Computed values

formula; space group; system; functional; volume [Å³/atom]
trigonal Ga3NP2; #156; -; DFT-PBEsol; 17.1
BaSrTiSnO6; F-43m; -; DFT-PBE; 13.7
monoclinic MoReS4; #6; -; PBE+D3(BJ); 17.0
monoclinic WTiV2O8; #12; +4.5% [100] uniaxial strain; DFT-PBE; 10.8